First-principles data

Task: estimate the r²SCAN result for NaAlSiO4 (space group Pca21).
Answer: distance to the next valence band 0.00 eV